compound; space group; case; functional; remark; result
Ca7In3O2; No. 65; neutral Va_O defect, 24-site supercell, all Δμ = 0 relative to the elemental phases; MACE-MPA-0 (machine-learned potential); -; E_f 6.52 eV
Ti3NbGe5Si3; P2; Cu substituting for Ge (next to 4 Ge, 1 Nb, 5 Si and 4 Ti), 1 in 15; optB88-vdW; doubtful: it includes the strain energy of another functional's geometry; substitutional energy 0.52 eV
sodium gallate(110); No. 122; 3.7 Å thick layer; hybrid DFT (HSE06); -; "mean NN distance 1.925 Å; film thickness measured between the outermost atomic centers 2.567 Å; shortest interatomic distance d_min 1.845 Å"
BaAgBiTe3(010); No. 11; 6.8 Å thick layer; hybrid DFT (HSE06); -; "mean NN distance 2.921 Å; film thickness measured between the outermost atomic centers 5.395 Å; shortest interatomic distance d_min 2.716 Å"
In2Sb4Se4Te5; Cm; sheet, 1 layer; rVV10; -; computed direct gap E_g,dir 0.485 eV
SrHN(110); No. 63; 12.0 Å thick layer; DFT (r2SCAN); -; computed direct gap E_g,dir 1.513 eV
La12AsPS10; No. 12; -; DFT (PBEsol); -; "N(E) within ~0.4 eV of E_F 0.479 states/eV per atom; ΔE_mix vs. C2/m La6PS5 and C2/m La6AsS5 0.166 meV per atom"
MgLaPd(10-10); No. 189; 13.2 Å thick layer; DFT (PBEsol); -; workfunction 2.80 eV
Lu5Si3; P63/mcm; neutral Lu vacancy (8-fold site), 32-atom cell; hybrid DFT (HSE06); -; N(E) within ~0.4 eV of E_F 0.313 states/eV per atom
Hf3Ge2; P4/mbm; Cr substituting for Ge, 1 in 12; DFT (r2SCAN); -; substitutional energy 3.09 eV
WRu2Al; No. 123; -; DFT (PBEsol); -; lowest Γ-point phonon frequency excluding acoustic modes (imaginary reported as negative) 173.9 cm-1
silver metavanadate; No. 1; Zn_Ag defect (site 2 of 4), on 1 of 8 sublattice sites; r²SCAN+D3(BJ)-ATM; doubtful: it includes the strain energy of another functional's geometry; substitutional energy -1.16 eV
Mg4Pt2GaSi(11-20); No. 187; 6.5 Å thick layer; DFT (PBEsol); -; specific surface energy 1.23 J/m²
MoAl2Cu3; No. 5; -; HISS; -; V/N 13.5 A^3/atom
YIr6Ge3Si; No. 187; neutral Va_Ir defect (12-fold site), 33-atom supercell; DFT (LDA); -; N(E) within ~0.4 eV of E_F 0.377 states/eV per atom
Mn6CoPt; P4/mmm; Fe substituting for Co, 1 in 4; DFT (r2SCAN); -; "N(E) within ~0.4 eV of E_F 0.624 states/eV per atom; spin polarization P close to the Fermi level -49.45 %; total spin magnetic moment of the cell 103.7 μB; max. atomic spin moment m_s 4.030 μB"
Ca4AgCuN2; Amm2; -; PET-OMAD-S (machine-learned potential); -; bulk modulus B 52 GPa
Ge6S3SeTe2; Pm; neutral Te vacancy (site 2 of 2), 24-atom cell; hybrid DFT (HSE06); -; "computed largest eigenvalue gap in the neighborhood of the Fermi level 0.523 eV; computed ε(lowest unoccupied) − ε(highest occupied) 0.523 eV"
ordered GaTe0.25Se0.75; No. 31; Al_Ga defect (site 3 of 4), on 1 of 16 sublattice sites; r²SCAN+D3(BJ); -; substitutional energy -0.33 eV
2H-tungsten disulfide; -; Pb_W defect, on 1 of 8 sublattice sites; mBEEF; doubtful: the moment doesn't fit the electron count, so bands are partly filled on this k-mesh; "total spin magnetic moment of the cell 1 μB; max. atomic spin moment m_s 0.212 μB"
CaAu7; No. 225; neutral Ca_Au defect (next to 12 Au), supercell of 32 atoms, under calcium-rich conditions; DFT (PBEsol); doubtful; E_f -2.38 eV
Ru2Ni3Cu2(11-20); No. 160; 5.2 Å thick layer; DFT (PBEsol); -; net magnetization 0.19 μB/atom
BaMgAsF; P4/nmm; (100) surface, 10.9 Å film; r²SCAN+SOC; -; EA 2.20 eV
Ca2IrPt3Si4; No. 21; Ti_Ca defect, on 1 of 6 sublattice sites; vdW-DF-C09; doubtful: it includes the strain energy of another functional's geometry; substitutional energy 1.75 eV
Pb7S2Te5; No. 2; Ga_Pb defect (next to 3 S and 3 Te), on 1 of 14 sublattice sites; hybrid DFT (HSE06); doubtful: the cells may differ in a second way, such as a distortion that only some of them made, so their differences needn't come from the stated change; "computed largest eigenvalue gap in the neighborhood of the Fermi level 0.875 eV; computed ε(lowest unoccupied) − ε(highest occupied) 0.000 eV"
BaMgAu; No. 157; neutral Mg_Ba defect, 27-atom supercell; r²SCAN+SOC; -; N(E) within ~0.4 eV of E_F 0.596 states/eV per atom
Pt3Ni; I4/mmm; (100) surface, 3.8 Å film; DFT (r2SCAN); doubtful: it includes the strain energy of another functional's geometry; specific surface energy 2.08 J/m²
Ba2In(010); No. 62; 8.8 Å thick layer; DFT (LDA); -; N(E) within ~0.2 eV of E_F 1.208 states/eV per atom
RhPd3As8; No. 148; Pt_Pd defect, on 1 of 6 sublattice sites; MS0; doubtful: it includes the strain energy of another functional's geometry; substitutional energy -0.53 eV
L21 VNi2Al(110); -; 4.1 Å thick layer; DFT (LDA); -; N(E) within ~0.2 eV of E_F 0.889 states/eV per atom
MgBiS2Br; -; (100) thin film, around 13 Å in thickness, indices relative to the ordered structure's axes, outermost Bi exchanged for La; GW (G0W0@PBEsol); -; computed electronic band gap 3.00 eV
Ba3CaMg(001); No. 63; 9.3 Å thick layer; HSEsol; -; workfunction 2.51 eV